{"compound": "neutral Rb atom interacting with a neutral Ag atom in vacuum", "system": "lowest state found, referenced to the free atoms", "method": "scalar-relativistic LDA", "remark": "not checked against measurements", "interaction energy (0.3 Å apart) [eV]": 10380.2, "interaction energy (0.35 Å apart) [eV]": 7045.0, "interaction energy (0.4 Å apart) [eV]": 4996.8, "interaction energy (0.45 Å apart) [eV]": 3513.7, "interaction energy (0.5 Å apart) [eV]": 2532.4, "interaction energy (0.6 Å apart) [eV]": 1428.8}
{"compound": "an isolated pair of neutral W and Bi atoms", "system": "lowest electronic state found, relative to the separate atoms", "method": "scalar-relativistic ωB97M-V", "remark": "not checked against measurements", "interaction energy (0.45 Å apart) [eV]": 8058.8, "interaction energy (0.5 Å apart) [eV]": 5590.3, "interaction energy (0.6 Å apart) [eV]": 2894.8, "interaction energy (0.7 Å apart) [eV]": 1617.1, "interaction energy (0.8 Å apart) [eV]": 945.0, "interaction energy (0.9 Å apart) [eV]": 573.3}
{"compound": "neutral S atom interacting with a neutral I atom in vacuum", "system": "lowest state found, referenced to the free atoms", "method": "scalar-relativistic LDA", "remark": "not checked against measurements", "interaction energy (0.25 Å apart) [eV]": 8847.6, "interaction energy (0.3 Å apart) [eV]": 5900.8, "interaction energy (0.35 Å apart) [eV]": 4010.6, "interaction energy (0.4 Å apart) [eV]": 2811.6, "interaction energy (0.45 Å apart) [eV]": 2041.1, "interaction energy (0.5 Å apart) [eV]": 1528.9}
{"compound": "neutral I atom interacting with a neutral Ba atom in vacuum", "system": "lowest state found, referenced to the free atoms", "method": "scalar-relativistic MP2", "remark": "not checked against measurements", "interaction energy (1.6 Å apart) [eV]": 45.69, "interaction energy (1.8 Å apart) [eV]": 22.67, "interaction energy (2 Å apart) [eV]": 9.973, "interaction energy (2.2 Å apart) [eV]": 3.154, "interaction energy (2.4 Å apart) [eV]": -0.489, "interaction energy (2.6 Å apart) [eV]": -2.368}
{"compound": "neutral C atom interacting with a neutral Hf atom in vacuum", "system": "lowest state found, referenced to the free atoms", "method": "scalar-relativistic PBE0", "remark": "not checked against measurements", "interaction energy (0.2 Å apart) [eV]": 6930.7, "interaction energy (0.25 Å apart) [eV]": 4206.0, "interaction energy (0.3 Å apart) [eV]": 2736.0, "interaction energy (0.35 Å apart) [eV]": 1847.0, "interaction energy (0.4 Å apart) [eV]": 1276.9, "interaction energy (0.45 Å apart) [eV]": 904.5}
{"compound": "neutral P atom interacting with a neutral Cd atom in vacuum", "system": "lowest state found, referenced to the free atoms", "method": "scalar-relativistic r²SCAN", "remark": "not checked against measurements", "interaction energy (0.25 Å apart) [eV]": 7751.5, "interaction energy (0.3 Å apart) [eV]": 5154.2, "interaction energy (0.35 Å apart) [eV]": 3583.2, "interaction energy (0.4 Å apart) [eV]": 2515.1, "interaction energy (0.45 Å apart) [eV]": 1806.0, "interaction energy (0.5 Å apart) [eV]": 1331.4}
{"compound": "neutral N atom interacting with a neutral Pt atom in vacuum", "system": "lowest state found, referenced to the free atoms", "method": "scalar-relativistic CCSD(T)", "remark": "not checked against measurements; lacks spin-orbit coupling, which matters here", "interaction energy (0.8 Å apart) [eV]": 141.7, "interaction energy (0.9 Å apart) [eV]": 79.85, "interaction energy (1 Å apart) [eV]": 44.53, "interaction energy (1.1 Å apart) [eV]": 23.72, "interaction energy (1.2 Å apart) [eV]": 11.25, "interaction energy (1.3 Å apart) [eV]": 3.861}
{"compound": "neutral Be atom interacting with a neutral Cd atom in vacuum", "system": "lowest state found, referenced to the free atoms", "method": "scalar-relativistic Hartree-Fock", "remark": "not checked against measurements", "interaction energy (2.6 Å apart) [eV]": 0.263}
{"compound": "neutral H atom interacting with a neutral Cl atom in vacuum", "system": "lowest state found, referenced to the free atoms", "method": "scalar-relativistic MP2", "remark": "not checked against measurements", "interaction energy (0.05 Å apart) [eV]": 3523.2, "interaction energy (0.07 Å apart) [eV]": 2260.0, "interaction energy (0.1 Å apart) [eV]": 1353.6, "interaction energy (0.125 Å apart) [eV]": 954.8, "interaction energy (0.15 Å apart) [eV]": 705.8, "interaction energy (0.2 Å apart) [eV]": 427.4}
{"compound": "neutral Kr atom interacting with a neutral Pt atom in vacuum", "system": "lowest state found, referenced to the free atoms", "method": "scalar-relativistic ωB97M-V", "remark": "not checked against measurements", "interaction energy (0.8 Å apart) [eV]": 607.6, "interaction energy (0.9 Å apart) [eV]": 372.9, "interaction energy (1 Å apart) [eV]": 230.6}
{"compound": "an isolated pair of neutral Si and Nb atoms", "system": "lowest electronic state found, relative to the separate atoms", "method": "scalar-relativistic PBE0", "remark": "not checked against measurements", "interaction energy (0.5 Å apart) [eV]": 1118.4, "interaction energy (0.6 Å apart) [eV]": 629.0, "interaction energy (0.7 Å apart) [eV]": 385.7, "interaction energy (0.8 Å apart) [eV]": 250.4, "interaction energy (0.9 Å apart) [eV]": 165.0, "interaction energy (1 Å apart) [eV]": 106.9}
{"compound": "an isolated pair of neutral Cl and Kr atoms", "system": "lowest electronic state found, relative to the separate atoms", "method": "scalar-relativistic r²SCAN", "remark": "not checked against measurements", "interaction energy (0.5 Å apart) [eV]": 1201.3, "interaction energy (0.6 Å apart) [eV]": 676.9, "interaction energy (0.7 Å apart) [eV]": 418.6, "interaction energy (0.8 Å apart) [eV]": 275.5, "interaction energy (0.9 Å apart) [eV]": 185.5, "interaction energy (1 Å apart) [eV]": 124.9}
{"compound": "an isolated pair of neutral C and Sb atoms", "system": "lowest electronic state found, relative to the separate atoms", "method": "scalar-relativistic Hartree-Fock", "remark": "not checked against measurements; the basis may hold a barely bound electron too tightly", "interaction energy (0.15 Å apart) [eV]": 10059.9}
{"compound": "neutral Be atom interacting with a neutral W atom in vacuum", "system": "lowest state found, referenced to the free atoms", "method": "scalar-relativistic MP2", "remark": "not checked against measurements; lacks spin-orbit coupling, which matters here", "interaction energy (2.2 Å apart) [eV]": -1.170}
{"compound": "neutral Ag atom interacting with a neutral Tl atom in vacuum", "system": "lowest state found, referenced to the free atoms", "method": "scalar-relativistic ωB97M-V", "remark": "not checked against measurements; lacks spin-orbit coupling, which matters here", "interaction energy (2 Å apart) [eV]": 2.885, "interaction energy (2.2 Å apart) [eV]": 0.009, "interaction energy (2.4 Å apart) [eV]": -1.188}
{"compound": "neutral Mo atom interacting with a neutral Hf atom in vacuum", "system": "lowest state found, referenced to the free atoms", "method": "scalar-relativistic PBE0", "remark": "not checked against measurements; lacks spin-orbit coupling, which matters here", "interaction energy (1.1 Å apart) [eV]": 125.2, "interaction energy (1.2 Å apart) [eV]": 75.19, "interaction energy (1.3 Å apart) [eV]": 44.51, "interaction energy (1.4 Å apart) [eV]": 25.56, "interaction energy (1.5 Å apart) [eV]": 13.99, "interaction energy (1.6 Å apart) [eV]": 7.173}
{"compound": "neutral Ne atom interacting with a neutral Se atom in vacuum", "system": "lowest state found, referenced to the free atoms", "method": "scalar-relativistic LDA", "remark": "not checked against measurements", "interaction energy (1 Å apart) [eV]": 50.09, "interaction energy (1.1 Å apart) [eV]": 30.65, "interaction energy (1.2 Å apart) [eV]": 19.11, "interaction energy (1.3 Å apart) [eV]": 12.14, "interaction energy (1.4 Å apart) [eV]": 7.852, "interaction energy (1.5 Å apart) [eV]": 5.185}
{"compound": "neutral I atom interacting with a neutral Hg atom in vacuum", "system": "lowest state found, referenced to the free atoms", "method": "scalar-relativistic r²SCAN", "remark": "not checked against measurements", "interaction energy (0.4 Å apart) [eV]": 9015.4, "interaction energy (0.45 Å apart) [eV]": 6318.5, "interaction energy (0.5 Å apart) [eV]": 4587.4, "interaction energy (0.6 Å apart) [eV]": 2579.9, "interaction energy (0.7 Å apart) [eV]": 1499.1, "interaction energy (0.8 Å apart) [eV]": 907.7}
{"compound": "neutral Zr atom interacting with a neutral Os atom in vacuum", "system": "lowest state found, referenced to the free atoms", "method": "scalar-relativistic PBE0", "remark": "not checked against measurements", "interaction energy (0.35 Å apart) [eV]": 10218.7, "interaction energy (0.4 Å apart) [eV]": 7019.4, "interaction energy (0.45 Å apart) [eV]": 4920.3, "interaction energy (0.5 Å apart) [eV]": 3472.2, "interaction energy (0.6 Å apart) [eV]": 1843.7, "interaction energy (0.7 Å apart) [eV]": 1056.8}
{"compound": "neutral Tc atom interacting with a neutral Pt atom in vacuum", "system": "lowest state found, referenced to the free atoms", "method": "scalar-relativistic Hartree-Fock", "remark": "not checked against measurements; lacks spin-orbit coupling, which matters here", "interaction energy (1.8 Å apart) [eV]": 6.508, "interaction energy (2 Å apart) [eV]": 2.080, "interaction energy (2.2 Å apart) [eV]": 0.211}
{"compound": "neutral C atom interacting with a neutral Al atom in vacuum", "system": "lowest state found, referenced to the free atoms", "method": "scalar-relativistic LDA", "remark": "not checked against measurements", "interaction energy (0.07 Å apart) [eV]": 10145.2, "interaction energy (0.1 Å apart) [eV]": 6029.1, "interaction energy (0.125 Å apart) [eV]": 4233.0, "interaction energy (0.15 Å apart) [eV]": 3122.6, "interaction energy (0.2 Å apart) [eV]": 1893.3, "interaction energy (0.25 Å apart) [eV]": 1253.2}
{"compound": "neutral S atom interacting with a neutral Rh atom in vacuum", "system": "lowest state found, referenced to the free atoms", "method": "scalar-relativistic Hartree-Fock", "remark": "not checked against measurements", "interaction energy (0.25 Å apart) [eV]": 7783.7, "interaction energy (0.3 Å apart) [eV]": 5151.7, "interaction energy (0.35 Å apart) [eV]": 3589.4, "interaction energy (0.4 Å apart) [eV]": 2512.9, "interaction energy (0.45 Å apart) [eV]": 1795.0, "interaction energy (0.5 Å apart) [eV]": 1317.6}
{"compound": "neutral Y atom interacting with a neutral Hf atom in vacuum", "system": "lowest state found, referenced to the free atoms", "method": "scalar-relativistic CCSD(T)", "remark": "not checked against measurements; lacks spin-orbit coupling, which matters here", "interaction energy (1.8 Å apart) [eV]": 5.817, "interaction energy (2.4 Å apart) [eV]": -1.062}
{"compound": "an isolated pair of neutral Cr and Ge atoms", "system": "lowest electronic state found, relative to the separate atoms", "method": "scalar-relativistic Hartree-Fock", "remark": "not checked against measurements", "interaction energy (0.6 Å apart) [eV]": 683.0, "interaction energy (0.7 Å apart) [eV]": 409.1, "interaction energy (0.8 Å apart) [eV]": 259.4, "interaction energy (0.9 Å apart) [eV]": 167.5, "interaction energy (1 Å apart) [eV]": 108.1, "interaction energy (1.1 Å apart) [eV]": 69.46}
{"compound": "neutral Mg atom interacting with a neutral Ca atom in vacuum", "system": "lowest state found, referenced to the free atoms", "method": "scalar-relativistic MP2", "remark": "not checked against measurements", "interaction energy (2.2 Å apart) [eV]": 3.364, "interaction energy (3.25 Å apart) [eV]": 0.144, "interaction energy (3.5 Å apart) [eV]": 0.016}
{"compound": "an isolated pair of neutral Li and Ni atoms", "system": "lowest electronic state found, relative to the separate atoms", "method": "scalar-relativistic LDA", "remark": "not checked against measurements", "interaction energy (0.3 Å apart) [eV]": 711.8, "interaction energy (0.35 Å apart) [eV]": 478.7, "interaction energy (0.4 Å apart) [eV]": 334.7, "interaction energy (0.45 Å apart) [eV]": 241.7, "interaction energy (0.5 Å apart) [eV]": 178.6, "interaction energy (0.6 Å apart) [eV]": 100.6}
{"compound": "neutral S atom interacting with a neutral Rb atom in vacuum", "system": "lowest state found, referenced to the free atoms", "method": "scalar-relativistic r²SCAN", "remark": "not checked against measurements", "interaction energy (0.5 Å apart) [eV]": 1177.5, "interaction energy (0.6 Å apart) [eV]": 663.7, "interaction energy (0.7 Å apart) [eV]": 409.8, "interaction energy (0.8 Å apart) [eV]": 269.9, "interaction energy (0.9 Å apart) [eV]": 181.7, "interaction energy (1 Å apart) [eV]": 122.0}
{"compound": "neutral Ar atom interacting with a neutral Rh atom in vacuum", "system": "lowest state found, referenced to the free atoms", "method": "scalar-relativistic r²SCAN", "remark": "not checked against measurements", "interaction energy (2 Å apart) [eV]": 1.172, "interaction energy (2.2 Å apart) [eV]": 0.504, "interaction energy (2.4 Å apart) [eV]": 0.328, "interaction energy (2.6 Å apart) [eV]": 0.135, "interaction energy (2.8 Å apart) [eV]": 0.042, "interaction energy (3 Å apart) [eV]": 0.003}
{"compound": "an isolated pair of neutral Sc and In atoms", "system": "lowest electronic state found, relative to the separate atoms", "method": "scalar-relativistic PBE0", "remark": "not checked against measurements; the basis may hold a barely bound electron too tightly", "interaction energy (0.25 Å apart) [eV]": 10569.8}
{"compound": "neutral Rb atom interacting with a neutral Os atom in vacuum", "system": "lowest state found, referenced to the free atoms", "method": "scalar-relativistic r²SCAN", "remark": "not checked against measurements", "interaction energy (0.8 Å apart) [eV]": 594.9, "interaction energy (0.9 Å apart) [eV]": 366.3, "interaction energy (1 Å apart) [eV]": 228.5}
{"compound": "neutral B atom interacting with a neutral Rh atom in vacuum", "system": "lowest state found, referenced to the free atoms", "method": "scalar-relativistic ωB97M-V", "remark": "not checked against measurements", "interaction energy (0.9 Å apart) [eV]": 49.03, "interaction energy (1 Å apart) [eV]": 25.41, "interaction energy (1.1 Å apart) [eV]": 11.78, "interaction energy (1.2 Å apart) [eV]": 3.845, "interaction energy (1.3 Å apart) [eV]": -0.766, "interaction energy (1.4 Å apart) [eV]": -3.373}
{"compound": "isolated system of two neutral magnesium atoms", "system": "lowest state found, referenced to the free atoms", "method": "scalar-relativistic LDA", "remark": "not checked against measurements", "interaction energy (0.8 Å apart) [eV]": 96.72, "interaction energy (0.9 Å apart) [eV]": 60.60, "interaction energy (1 Å apart) [eV]": 39.86, "interaction energy (1.1 Å apart) [eV]": 27.63, "interaction energy (1.2 Å apart) [eV]": 20.14, "interaction energy (1.3 Å apart) [eV]": 15.27}